crystal  symmetry  system  theory  remark  result
ordered Li5GaSe0.5S3.5  Cm  close pair  DFT-HSE06  -  unit-cell parameter a 12.56 Å; b lattice parameter 15.75 Å; unit-cell edge length c 9.295 Å; minimum distance between the two selenium atoms 3.761 Å
CsIF6  R-3  (11-20) surface, 8.1 Å film  HISS  -  calculated band gap 6.3 eV
Al2Si2P3Br3  P31m  atomically thin sheet, 4 layers  mTASK  -  calculated smallest direct gap 2.436 eV
Zr2Ni12Si7  P-3  substitutional Sb impurity at the Si site (SbSi) (6-fold site), 1 in 14  DFT-PBEsol  -  substitution energy 1.2 eV
Sc2MoMn  P4mm  (110) surface, 6.4 Å film  DFT-HSE06  doubtful: it includes the strain energy of another functional's geometry  surface energy σ 1.7 J m-2
PdAuSnSb (11-20) surface  P3m1  4.2 Å film  DFT-HSE06  -  work function 4.2 eV
Rb2NiCl5  I4mm  (100) surface, 7.0 Å film  DFT-r2SCAN  -  magnetic moment 0.1 μ_B/atom
LiScAs2O7  C2  substitutional S impurity at the O site (SO) (site 1 of 4), 1 in 21  HSEsol  -  calculated widest DOS gap near the Fermi level EF 5.118 eV; calculated gap between the highest occupied and lowest unoccupied levels 5.118 eV
L12 CrPt3 (311) surface  -  4.7 Å film  DFT-r2SCAN  -  N(E) within ~0.2 eV of EF 0.994 states/eV per atom; spin polarization near EF 47.41 %; largest on-site spin moment 3.282 μ_B
TaNbW2  Fm-3m  neutral W-on-Ta antisite, 32-atom cell  HSE12s  -  N(E) within ~0.4 eV of EF 0.654 states/eV per atom
AgBiF4  I41md  -  DFT-r2SCAN  -  calculated smallest direct gap 3.370 eV
La3Y12Sc  P4/mmm  -  vdW-DF-C09  -  N(E) within ~0.4 eV of EF 1.529 states/eV per atom